First-principles data

Q: What does PET-OMAD-S+D3(BJ) (machine-learned potential) give for triclinic HgGaAlTeSe3 in P1?
A: The speed of sound (shear waves, polycrystal) is 1.830 km/s and the Debye temperature from elastic constants is 206.0 K.

Q: What does HSE06 give for Li2BaHfO4 in I-42m?
A: The formation energy per atom is -2.74 eV/atom.